Computed values

DD-RSH-CAM run on BeZnGe2As4 (I-4), +6.75% shear strain between [100] and [001] finished: calculated lowest direct bandgap = 1.157 eV
TASK run on Mg₂PbS₃ (P3̄m1, trigonal), +2% biaxial strain in the (0001) plane, other dimensions held finished: calculated lowest direct bandgap = 3.278 eV
HSE06 run on Zn2STe (P3m1), -2.4% biaxial strain in the (11-20) plane finished: calculated lowest direct bandgap = 1.157 eV, strain energy = 9.494 meV atom⁻¹, mean biaxial stress (tension positive) = -2.601 GPa
TASK run on MgPb₃SnS₅ (R3m, rhombohedral) finished: calculated lowest direct bandgap = 1.335 eV